r2SCAN on r2SCAN+rVV10 geometries gives intact adsorbed SiMe3Cl on amorphous HfO<sub>2</sub> surface at a coverage of 6.7 F atoms per nm² (0.84 nm⁻² coverage) (remark: one small patch, and a learned potential made the glass; the surface is metastable, as it has a lower form) an adsorbate-induced VL shift vs. the surface before adsorption of -0.84 eV.